Computed values

According to r2SCAN+D3(BJ), V substituting for Nb (site 2 of 2) in TaNb2N3 [Imm2] (1 in 8) has a ΔE_sub of 0.36 eV.